| formula | symmetry | case | theory | result |
|---|---|---|---|---|
| (100)-oriented double perovskite TaGdBa2O6 surface | I4/m | - | r2SCAN meta-GGA | surface energy γ 1.14 J/m2 |
| WC-type VN | P-6m2 | F interstitial | DFT (PBEsol) | interstitial fluorine binding energy -2.14 eV; relaxation volume of one F interstitial 10.5 Å3; F-induced change in net cell magnetic moment (one atom added) 0.00 μB |
| Ni2TiIn | Fm-3m | (110) surface, no spin | r2SCAN meta-GGA | surface energy γ 1.65 J/m2 |
| tetragonal Pt4RbSi4 | I4/m | - | r2SCAN meta-GGA | magnetization M 0.00 μ_B/atom |